{"compound": "Ga dangling bond (backed by three N) with Si in place of the Ga near the interface of Si3N4 on the polar faces of GaN", "system": "0.6 Å into the GaN from its (0001) gallium-face interface with Si₃N₄ (interface 1)", "method": "HSE06", "remark": "one site in one model; the defect moves or rebonds away from this site; a nearby site is lower; its depth differs with its charge; a hybrid's energy for a metal is a doubtful reference; not checked against measurements", "passivation reaction energy (negative if exothermic) exchanging atoms with Si and α-Ga (Fermi level at mid-gap of GaN) [eV]": -0.55}